DFT results

When aqueous-phase [Co(C₂O₄)(OH)(H₂O)₃] (octahedral, singlet, ligand bound by 2 carboxyl O; ligand, in any protonation state: oxalate) is calculated with B3LYP-D4/C-PCM with 12 explicit outer waters, the mean cobalt–carboxyl oxygen bond length is 1.897 angstrom, the Co–O(H) bond length (avg.) is 1.874 angstrom, the mean Co–O(water) bond distance is 1.945 angstrom, the number of H-bonds donated by the solute to the outer waters is 5 and the number of solute–outer water hydrogen bonds with the solute as acceptor is 5.